At the r2SCAN+rVV10 level, the reaction Zr(NMe2)4 → Zr(NMe2)3* + NMe2* (Zr(NMe2)4 = tetrakis(dimethylamido)zirconium) on clean (100)-oriented TiN surface (slab cell with a surface area of 1.16 nm²) (remark: crowded by its periodic images) shows an atoms-in-molecules (AIM) charge of the reacting Ti atom at the transition state of 1.85 e and an atoms-in-molecules (AIM) charge of the reacting Zr atom at the transition state of 2.09 e.